Simulation summary

Crystal  Symmetry  Theory  Result
BiSbAs2Se2  No. 12  r2SCAN+D3(BJ)  avg. distance from Bi to its 5 NNs 2.888 Å; avg. distance from Sb to its 5 NNs 2.872 Å
alpha-Bi2O3  P21/c  DFT (PBEsol)  avg. distance from Bi to its 5 NNs 2.324 Å